Within PBEsol ΔSCF on r²SCAN geometries, a pair made of a substitutional In impurity at the Cd site and a substitutional P impurity at the Te site in zinc-blende cadmium(II) telluride (charge 0, atom: Cd with 1 P at 2.55 Å and 3 Te at 2.88 to 2.89 Å, 2.6 Å from the defect) (remark: such values missed their lab check, which had only other elements) is found to have an EB(Cd 3d) − EB(Cd 3d, perfect crystal) of -0.17 eV.
Within r²SCAN ΔSCF, a pair made of a substitutional Cd impurity at the Ga site and a Ga vacancy defect in zinc-blende gallium monophosphide [F-43m, No. 216] (charge -2, atom: Cd with 4 P at 2.50 to 2.76 Å, part of the defect) (remark: such values missed their lab check, which had only other elements; one k-point can split like atoms by about 0.3 eV) is found to have a Cd 3d BE shift referenced to the cadmium-on-gallium defect with charge -1 of 0.12 eV, an initial-state term of ΔEB(Cd 3d) (reference: Cd on the Ga site, defect charge -1) of 0.04 eV and a final-state contribution to the Cd 3d core-level shift relative to Cd on the Ga site in charge state -1 of 0.08 eV.